{"compound": "Hf3Se", "space_group": "Cmcm", "system": "(110) surface, 10.1 Å film", "method": "HSE06", "density of electronic states g(E) within roughly 0.2 eV on either side of the Fermi level [states/eV per atom]": 0.666}
{"compound": "Rb3TeF", "space_group": "Pm-3m", "method": "PET-MAD-S 1.6+D3(BJ) (machine-learned potential)", "B0 [GPa]": 22}